First-principles data

formula	symmetry	system	method	remark	result	expt.
MgCu2Si2	I4/mmm	-	PBEsol	-	G-modulus 27 GPa; modulus of elasticity 75 GPa	-
ordered In0.5Al0.5Sb	P-4m2	-	r2SCAN+rVV10	-	magnetic moment per atom 0.00 μB per atom	-
HfSe	P-6m2	-	derived from Boltzmann transport at a constant relaxation time (r2SCAN's bands fitted to HSE06's, with spin-orbit coupling), and from Boltzmann transport with scattering in proportion to the density of states (r2SCAN's bands fitted to HSE06's, with spin-orbit coupling)	-	undoped Seebeck coefficient at 300 K on which both scattering models agree 12 μV/K	-
La3YW4B16	Pm	-	r2SCAN	-	enthalpy of formation -0.52 eV atom⁻¹	-
Sr2LaZnTe2	P-3m1	-	r2SCAN	-	enthalpy of formation -1.24 eV atom⁻¹	-
SrLa2Se2S2	Pnma	-	Meep, on r2SCAN with the gap of HSE06	-	WGP extinction ratio at 248 nm 34.2 dB; wire-grid transmission for the passed polarisation at 248 nm 44 %	-
CuMg5O6	C2/m	-	HSE06	-	phonon mean free path at 50% cumulative lattice thermal conductivity at 300 K (BTE, HSE06) 51.7 nm; relative weight of the four-phonon channel in the scattering of phonons that carry heat, from HSE06-based Boltzmann transport at 300 K 7.2 %	-
K2CoPt2S4	C2/m	-	r2SCAN	-	enthalpy of formation -0.82 eV atom⁻¹	-
Mg3TeSe2	Cc	-	G0W0 with spin-orbit coupling	-	calculated bandgap energy 3.99 eV	-
RbKLiFeF6	F-43m	-	r2SCAN, Reuss's bound at 300 K	-	bulk modulus (Reuss bound) at 300 K calculated with r²SCAN 42.9 GPa	-
CsIn3S5	P2_1/c	-	r2SCAN+rVV10	-	calculated bandgap energy 2.42 eV	-
Tb12P3Se10	R3	wavelength: 555, thickness: 200	r2SCAN	-	lowest principal plasma energy 3.07 eV; second-largest principal plasma energy ħω_p as a fraction of the largest 0.85; transparency bandwidth above the lowest plasmon energy 0.00 eV; reflectance at 555 nm 8 %; plasmonic quality factor −ε1/ε2 at 555 nm 0.00; CIELAB lightness 39	-
Sr2Ir2O7	Fd-3m	-	r2SCAN, with independent particles	-	extinction coefficient k of the film at 248 nm 0.95; film refractive index at 248 nm 1.68	-
Ag3SF2	Immm	-	r2SCAN	-	theoretical density 6.84 g/cc; decomposition energy (negative if stable) -13 meV/atom; total DOS at the Fermi energy 0.30 per eV per atom	-
SmNiH3(010)	Cmcm	-	r2SCAN	-	E_vac − EF 2.76 eV	-
Ti3O5	C2/m	-	Meep, on r2SCAN+U with the gap of HSE06	-	WGP extinction ratio at 365 nm 2.3 dB; wire-grid transmission for the passed polarisation at 365 nm 89 %	-
Sc6SbO12	R-3	-	r2SCAN	-	enthalpy of formation -3.31 eV atom⁻¹	-
Cs2RuOs(CN)6(210)	Fm-3m	-	r2SCAN+rVV10	may be polar	surface energy γ 0.97 J/m^2	-
Pt2SiS2	Pbcn	-	r2SCAN	-	theoretical density 9.37 g/cc; decomposition energy (negative if stable) 248 meV/atom; E_coh per atom 4.86 eV atom⁻¹	-
Bi2S3	R-3m	-	r2SCAN+rVV10	-	theoretical density 6.52 g/cc; decomposition energy (negative if stable) 33 meV/atom; E_coh per atom 3.26 eV atom⁻¹	Bi2S3 (Pnma): cohesive energy 1393.7 kJ/mol (298 K, standard enthalpy of atomisation); Bi2S3 (bismuthinite, Pnma): density 6.78 g/cm³
NaPd3Hg5	P6/mmm	-	r2SCAN	-	K0 65 GPa	-
CrVO4	C2/m	-	r2SCAN+U, with HSE06's ε∞	-	εs 46.2	-
ScHf3N	Pmn2_1	-	r2SCAN	-	G-modulus 68 GPa; modulus of elasticity 173 GPa	-
ZrGeO4	I4_1/amd	-	HSE06	-	calculated bandgap energy 6.37 eV	-
BiScTe3	C2/c	-	r2SCAN+D4	-	enthalpy of formation -0.82 eV atom⁻¹	-
RuPdAs6	Pn-3	-	a learned potential, quasi-harmonic to first order, on a structure that the potential relaxed and DFT didn't	-	αL (directional avg., 300 K, ML potential) 6.7 ppm/°C; average linear CTE (300–1000 K, MLIP) 7.2 ppm/°C; thermodynamic Grüneisen parameter at 300 K computed with a machine-learned interatomic potential 1.29; constant-volume temperature derivative of pressure at 300 K from a machine-learned force field 2.56 MPa/K; linear thermal expansion coefficient along the a axis at 300 K from a machine-learning potential 6.7 ppm/°C; linear thermal expansivity parallel to b at T = 300 K (machine-learned force field) 6.7 ppm/°C	-
ZnGaAlSiN4	I-4	-	HSE06	-	enthalpy of formation -0.93 eV atom⁻¹	-
LiBeSiAsSe2	C2221	-	r2SCAN	-	theoretical density 3.78 g/cc; decomposition energy (negative if stable) 61 meV/atom; E_coh per atom 3.72 eV atom⁻¹	-
Bi2MgO2F4	Pbca	-	HSE06	-	magnetic moment per atom 0.00 μB per atom	-
HoScS3(121)	Pnma	-	r2SCAN	4f levels left out	VBM depth below vacuum 6.18 eV	-
In4Bi3Sb	P-43m	-	r2SCAN+rVV10	-	G-modulus 18 GPa; modulus of elasticity 47 GPa	-
BaC2	Cmce	-	r2SCAN	-	calculated direct band gap 2.71 eV	-